Computed values

vdW-DF2 predicts that Ca3SbBrCl2 (P4/mmm) has a heat of formation of -2.15 eV atom⁻¹.
r2SCAN gives ordered Mg<sub>0.5</sub>Hg<sub>0.5</sub>SiSb<sub>2</sub> (I-4, No. 82) a direction-averaged hole mass m<sub>h</sub> (harmonic mean) of 0.125 m₀.
r2SCAN+SOC gives BaRh2Zn3 (P6/mmm) a calculated band gap E<sub>g</sub> of 0.00 eV.
evGW0@PBEsol gives Cu<sub>2</sub>AlBSe<sub>4</sub> (I-4, No. 82) a calculated minimum vertical band gap of 2.435 eV.
r2SCAN predicts that half-Heusler ScPdSb has a V/N of 21.3 Å³ per atom.
PBEsol gives WAl<sub>2</sub> (Cmcm, No. 63) a minimum optical phonon frequency ω<sub>min</sub> at the Γ point (imaginary modes negative) of 124.3 1/cm.
r2SCAN gives Fe<sub>2</sub>NiPd (Cmmm, No. 65) a V/N of 12.5 Å³ per atom.
optB88-vdW gives BaMg2SeS2 (Immm) (-3% uniaxial strain along [001]) an energy relative to the unstrained structure of 6.245 meV atom⁻¹ and a uniaxial normal stress (compression negative) of -2.717 GPa.
LDA predicts that VS (P-6m2) (on the lattice of NbS) has a N(E) within ~0.2 eV of E<sub>F</sub> of 0.937 states/eV per atom and a ⟨v<sub>F</sub>⟩ of 2.965 10⁵ m/s.
r2SCAN predicts that hexagonal ZnTe (P6<sub>3</sub>mc, No. 186) (under biaxial strain of -2.4% in the (10-10) plane) has an energy relative to the unstrained structure of 10.22 meV atom⁻¹ and an average in-plane normal stress (+ tensile, − compressive) of -2.438 GPa.
PBEsol gives GaAl2As3 (Cmc21) a minimum optical phonon frequency ω<sub>min</sub> at the Γ point (imaginary modes negative) of 57.26 1/cm.
PBEsol predicts that LaSe<sub>2</sub> (Immm, No. 71) (under biaxial strain of +1.5% in the (010) plane) (remark: doubtful) has a static dielectric constant κ of 16.4.
HSE06 gives inverse perovskite Sr<sub>3</sub>SnO (under biaxial strain of +2.4% in the (001) plane) (remark: doubtful: the result may have an error that comes from the set-up or the analysis) an average in-plane normal stress (+ tensile, − compressive) of 2.544 GPa.
AM05 predicts that MnIn (P4/mmm) has a N(E) within ~0.2 eV of E<sub>F</sub> of 0.803 states/eV per atom, a ⟨v<sub>F</sub>⟩ of 3.745 10⁵ m/s, a spin polarisation of the electronic states near the Fermi level of -20.19 % and a highest spin moment of any atom of 2.950 μB.
r2SCAN+rVV10 predicts that ordered CrSe<sub>1.25</sub>S<sub>0.75</sub> (Cm, No. 8) has a heat of formation of -0.55 eV atom⁻¹.
r2SCAN gives Ga2SbAs (R3m) (2 + 2 superlattice) an average κ<sub>L</sub> at 300 K of 20.32 W m⁻¹ K⁻¹, a lattice thermal conductivity κ<sub>⊥</sub> (normal to c) at 300 K of 22.11 W m⁻¹ K⁻¹, a lattice thermal conductivity κ<sub>L</sub> along c at 300 K of 16.75 W m⁻¹ K⁻¹ and an average κ<sub>L</sub> at 300 K (isotopically pure) of 20.77 W m⁻¹ K⁻¹.